| compound | symmetry | case | method | result |
|---|---|---|---|---|
| orthorhombic Ti₃Nb₃Ir₂ | Pmm2 | - | PBEsol+DMFT | largest paramagnetic-state d-shell local moment at long times 0.195 μB; largest instantaneous d-electron local moment 1.734 μB; quasiparticle mass enhancement 1.141 |
| trigonal CaMgPd₂Si₂ | P3̄m1 | ε_[112̄0] = -0.5%, uniaxial | PBEsol+DMFT | largest paramagnetic-state d-shell local moment at long times 0.000 μB; largest instantaneous d-electron local moment 0.674 μB; quasiparticle mass enhancement 1.006 |
| tetragonal CaNi₂Al | P4/mmm | - | PBEsol+DMFT | largest paramagnetic-state d-shell local moment at long times 0.050 μB; largest instantaneous d-electron local moment 0.905 μB; quasiparticle mass enhancement 1.167 |
| Cr3NiN | P-4m2 | on the lattice of Cr3PtN | PBEsol+DMFT | largest paramagnetic-state d-shell local moment at long times 1.061 μB; largest instantaneous d-electron local moment 2.342 μB; quasiparticle mass enhancement 2.139 |
| monoclinic Ca₂RuPtO₆ | C2/m | - | PBEsol+DMFT | largest paramagnetic-state d-shell local moment at long times 1.673 μB; largest instantaneous d-electron local moment 2.049 μB |
| orthorhombic NbW₃C₄ | Fmm2 | - | PBEsol+DMFT | largest paramagnetic-state d-shell local moment at long times 0.043 μB; largest instantaneous d-electron local moment 1.653 μB; quasiparticle mass enhancement 1.014 |
| monoclinic TiS₃ (titanium trisulfide) | P2₁/m | +5.4% shear deformation between [100] and [010] | PBEsol+DMFT | largest paramagnetic-state d-shell local moment at long times 0.045 μB; largest instantaneous d-electron local moment 1.486 μB |
| cubic TiIrCuIn | F4̄3m | same cell size and shape as ZrIrCuIn | PBEsol+DMFT | largest paramagnetic-state d-shell local moment at long times 0.200 μB; largest instantaneous d-electron local moment 1.585 μB; quasiparticle mass enhancement 1.134 |
| orthorhombic LiMnZrS₄ | Imma | - | PBEsol+DMFT | largest paramagnetic-state d-shell local moment at long times 4.047 μB; largest instantaneous d-electron local moment 4.165 μB |
| tetragonal WRu₄ | I4/m | - | PBEsol+DMFT | largest paramagnetic-state d-shell local moment at long times 0.113 μB; largest instantaneous d-electron local moment 1.567 μB; quasiparticle mass enhancement 1.172 |
| rhombohedral MnZn₄Sn | R3m | same cell size and shape as MnCu₄Sn | PBEsol+DMFT | largest paramagnetic-state d-shell local moment at long times 2.492 μB; largest instantaneous d-electron local moment 2.883 μB |
| monoclinic Co₄PdPt | Cm | - | PBEsol+DMFT | largest paramagnetic-state d-shell local moment at long times 1.343 μB; largest instantaneous d-electron local moment 1.799 μB; quasiparticle mass enhancement 3.153 |
| tetragonal MoMnAs | P4/nmm | ε_[100] = -1.5%, uniaxial | PBEsol+DMFT | largest paramagnetic-state d-shell local moment at long times 2.979 μB; largest instantaneous d-electron local moment 3.277 μB |
| tetragonal Mn₂IrRh₂PtAl₂ | P4̄m2 | P4̄m2-type order, 67% pairs of dissimilar atoms | PBEsol+DMFT | largest paramagnetic-state d-shell local moment at long times 3.897 μB; largest instantaneous d-electron local moment 4.009 μB |
| hexagonal NbAu₂ | P6/mmm | biaxially strained by -1.5% in the (112̄0) plane | PBEsol+DMFT | largest paramagnetic-state d-shell local moment at long times 0.104 μB; largest instantaneous d-electron local moment 1.764 μB; quasiparticle mass enhancement 1.112 |
| hexagonal TiS (titanium monosulfide) | P6̄m2 | biaxially strained by +0.8% in the (112̄0) plane | PBEsol+DMFT | largest paramagnetic-state d-shell local moment at long times 0.061 μB; largest instantaneous d-electron local moment 1.581 μB; quasiparticle mass enhancement 1.200 |